cleavage of hydrogen from surface-bound CH2CH, with CH2C and H both staying adsorbed, on θ-CuAl2(001) terminated by aluminum
functional: rev-vdW-DF2
transition-state C–H bond length for the bond being broken: 1.71 Å
magnitude of the TS imaginary frequency with the slab atoms held fixed: 864 cm⁻¹
total net Bader charge of the adsorbed species in the TS geometry: -2.26 e
ΔZPE‡ (forward): -0.17 eV

decomposition of surface-bound CHCHC to surface-bound CCHC and hydrogen adatom on Rh(211)
functional: rev-vdW-DF2
transition-state C–H bond length for the bond being broken: 1.56 Å
magnitude of the TS imaginary frequency with the slab atoms held fixed: 761 cm⁻¹
total net Bader charge of the adsorbed species in the TS geometry: -0.60 e
ΔZPE‡ (forward): -0.17 eV

dissociation of cyclo[CH2CH2CHCHCH]* into CpH* and H* on the Mo(111) surface
functional: rev-vdW-DF2
transition-state C–H bond length for the bond being broken: 1.55 Å
magnitude of the TS imaginary frequency with the slab atoms held fixed: 905 cm⁻¹
total net Bader charge of the adsorbed species in the TS geometry: -1.04 e
ΔZPE‡ (forward): -0.11 eV

CH3CH2CH2(ads) → CH3CHCH2(ads) + H(ads) on NiAl(110) with mixed Al/Ni termination
functional: rev-vdW-DF2
transition-state C–H bond length for the bond being broken: 1.57 Å
magnitude of the TS imaginary frequency with the slab atoms held fixed: 654 cm⁻¹
total net Bader charge of the adsorbed species in the TS geometry: -0.49 e
ΔZPE‡ (forward): -0.12 eV

the reaction Ru(tmm)* → Ru(CH2C(CH)CH2)* + H* on Ru(0001) precovered with 11.8 O per nm², 1.02 nm² cell, tmm: trimethylenemethane
functional: rev-vdW-DF2
remark: the layer rearranges into a higher form than its reference, and a lower one may exist
transition-state C–H bond length for the bond being broken: 1.57 Å
magnitude of the TS imaginary frequency with the slab atoms held fixed: 844 cm⁻¹
total net Bader charge of the adsorbed species in the TS geometry: 0.51 e
ΔZPE‡ (forward): -0.14 eV

dissociation of adsorbed CH3CH into CH3C* and H* on Si-terminated Mo3Si(110)
functional: rev-vdW-DF2
transition-state C–H bond length for the bond being broken: 1.76 Å
magnitude of the TS imaginary frequency with the slab atoms held fixed: 570 cm⁻¹
total net Bader charge of the adsorbed species in the TS geometry: -1.21 e
ΔZPE‡ (forward): -0.13 eV

reaction cyclo[CH2CH2CHCHCH]* → CpH* + H* on Ni-terminated δ-Ni2Si(100) (axes b < a < c)
functional: rev-vdW-DF2
transition-state C–H bond length for the bond being broken: 1.50 Å
magnitude of the TS imaginary frequency with the slab atoms held fixed: 645 cm⁻¹
total net Bader charge of the adsorbed species in the TS geometry: -0.20 e
ΔZPE‡ (forward): -0.12 eV

reaction Ir(C2H4)2(acac)* → Ir(CH3C(O)CC(CH3)O)(C2H4)2* + H* on Ir(211), acac: acetylacetonate
functional: rev-vdW-DF2
remark: it probably has a faster way to split
transition-state C–H bond length for the bond being broken: 1.52 Å
magnitude of the TS imaginary frequency with the slab atoms held fixed: 838 cm⁻¹
total net Bader charge of the adsorbed species in the TS geometry: 0.13 e
ΔZPE‡ (forward): -0.11 eV

reaction cyclo[CH2CH2CH2CHCH2CH2CHCH]* → cod* + H* on Si-terminated IrSi(011) (axes b < a < c), cod: 1,5-cyclooctadiene
functional: rev-vdW-DF2
transition-state C–H bond length for the bond being broken: 1.81 Å
magnitude of the TS imaginary frequency with the slab atoms held fixed: 142 cm⁻¹
total net Bader charge of the adsorbed species in the TS geometry: -0.91 e
ΔZPE‡ (forward): -0.12 eV

decomposition of adsorbed C2H6 to adsorbed C2H5 and adsorbed H on the silicon-terminated (10-11) face of hexagonal MoSi2
functional: rev-vdW-DF2
transition-state C–H bond length for the bond being broken: 1.65 Å
magnitude of the TS imaginary frequency with the slab atoms held fixed: 636 cm⁻¹
total net Bader charge of the adsorbed species in the TS geometry: -0.46 e
ΔZPE‡ (forward): -0.15 eV

CH2CCH* → CH2CC* + H* on the N-terminated ε-TaN(10-11) surface
functional: rev-vdW-DF2
transition-state C–H bond length for the bond being broken: 1.76 Å
magnitude of the TS imaginary frequency with the slab atoms held fixed: 672 cm⁻¹
total net Bader charge of the adsorbed species in the TS geometry: -1.62 e
ΔZPE‡ (forward): -0.14 eV

reaction cyclo[CH2CH2CH2CH2CH2CH2]* → cyclo[CH2CH2CH2CH2CH2CH]* + H* on Mo/N-terminated β-Mo2N(001)
functional: rev-vdW-DF2
transition-state C–H bond length for the bond being broken: 1.59 Å
magnitude of the TS imaginary frequency with the slab atoms held fixed: 932 cm⁻¹
total net Bader charge of the adsorbed species in the TS geometry: -0.38 e
ΔZPE‡ (forward): -0.16 eV